First-principles data

When BaMoF6 (R-3) is calculated with DFT-PBEsol, the a is 6.364 Å, the unit cell dimension c is 15.63 Å, the ρ is 3.154 g cm⁻³ and the nearest-neighbor distance averaged over all atoms is 2.032 Å.